Calculated properties

According to RPBE, an As dangling-bond centre with one As, one Ga and one In neighbour near the interface of Al₂O₃ and As-terminated In₀.₅Ga₀.₅As(001) (1.4 Å into the In0.5Ga0.5As from interface 2, the lower As-terminated (001) face of In0.5Ga0.5As against Al2O3, total charge 0, reaction: among the atoms of As• + H2S, a step that forms As-S) (remark: one path at one site in one model; a more direct path may be much lower; a doubtful saddle; no saddle lies above both ends; not checked against measurements) has an energy of the transition state relative to the neutral dangling bond alone and H2S in the gas of 0.86 eV.